DFT results

Task: estimate the r2SCAN meta-GGA result for layered hexagonal (held flat) GaN with Zn on 4.17% of the cation sites and Zr on 4.17% of the cation sites (stress-free, one quasi-random Ga44Zn2Zr2N48 cell) (remark: not checked against measurements).
Answer: lattice constant a 3.324 Å and lattice constant c 4.755 Å

Task: estimate the DFT-LDA result for polar orthorhombic HfO2 (space group 29) with cation-site Nd at 18.8% and compensating O vacancies on 4.69% of the O sublattice (σ = 0, single SQS configuration, Hf26Nd6O61) (remark: not checked against measurements; the polar phase is strongly distorted).
Answer: lattice constant a 5.213 Å, lattice constant b 5.072 Å and lattice constant c 5.116 Å

Q: What does r2SCAN+rVV10 give for wurtzite Al0.67Sc0.33N doped with 16.7% La on the cation sites ((0001) epitaxial film, 0% biaxial strain, alloy modeled by one Al24Sc16La8N48 SQS) (remark: not checked against measurements)?
A: The lattice constant a is 3.417 Å and the lattice constant c is 5.159 Å.

Q: What does r2SCAN meta-GGA give for layered hexagonal AlN (layers constrained to be planar) doped with 18.8% Zn on the cation sublattice and charge-compensated by 6.25% vacancies on the N sublattice (σ = 0, single SQS configuration, Al39Zn9N45) (remark: not checked against measurements)?
A: The lattice constant a is 3.337 Å and the lattice constant c is 4.191 Å.

Task: estimate the r2SCAN meta-GGA result for wurtzite AlN with Cr on 4.17% of the cation sites (stress-free, one quasi-random Al46Cr2N48 cell) (remark: not checked against measurements).
Answer: lattice constant a 3.118 Å and lattice constant c 4.972 Å

Q: What does HSE06 hybrid DFT give for wurtzite GaN with Sc on 50% of the cation sites, with the dopants filling adjacent basal planes in turn (stress-free, Ga24Sc24N48 cell)?
A: The lattice constant a is 3.342 Å and the lattice constant c is 5.310 Å.

Task: estimate the r2SCAN+rVV10 result for RP Sr4Ti3O10 ((001) film clamped to the lattice of SrRuO3, space group I4/mmm, the ideal Ruddlesden-Popper cell's axes a ≤ b) (remark: not checked against measurements).
Answer: lattice constant a 3.910 Å, lattice constant b 3.910 Å, lattice constant c 28.000 Å, volume per formula unit 213.99 Å³ and mean bond angle at the anions that join octahedra 179.0 degrees

Q: What does r2SCAN+rVV10 give for the 8-formula-unit SrZrO3 perovskite supercell with 6 Ca substituted for Sr (one quasi-random atomic arrangement, vanishing stress tensor, symmetry P21/m, pseudo-cubic axes a, b, c from shortest to longest) (remark: not checked against measurements)?
A: The lattice constant a is 4.020 Å, the lattice constant b is 4.027 Å, the lattice constant c is 4.033 Å, the volume per formula unit is 65.28 Å³, the mean bond angle at the anions that join octahedra is 147.3 degrees and the largest deviation of a cell angle from 90° is 1.6 degrees.

Q: What does r2SCAN+rVV10 give for lanthanum- and gadolinium-doped Pca2_1 ZrO2 with the two dopants on 3.12% and 3.12% of the cation sites respectively and 1.56% of the O sites vacant for charge compensation (σ = 0, single SQS configuration, Zr30LaGdO63) (remark: not checked against measurements)?
A: The lattice constant a is 5.291 Å, the lattice constant b is 5.079 Å and the lattice constant c is 5.118 Å.

Q: What does DFT (PBEsol) give for Ruddlesden-Popper-type Sr4Ti3O10 with 1 La and 1 Al substituting for Sr and Ti, respectively, per 2 formula units (lowest arrangement found, stress-free, space group C2, the ideal Ruddlesden-Popper cell's axes a ≤ b) (remark: not checked against measurements; its symmetry isn't settled)?
A: The lattice constant a is 3.856 Å, the lattice constant b is 3.858 Å, the lattice constant c is 28.047 Å, the volume per formula unit is 208.61 Å³ and the mean bond angle at the anions that join octahedra is 172.4 degrees.

Task: estimate the r2SCAN meta-GGA result for AlN (aluminum nitride) [P6_3mc, No. 186] (hexagonal wurtzite, hydrostatic pressure held at 8 GPa).
Answer: lattice constant a 3.071 Å and lattice constant c 4.909 Å

Q: What does r2SCAN+rVV10 give for wurtzite GaN with Sc on 33.3% of the cation sites ((0001) film at -1% biaxial strain, one quasi-random Ga32Sc16N48 cell) (remark: not checked against measurements)?
A: The lattice constant a is 3.266 Å and the lattice constant c is 5.245 Å.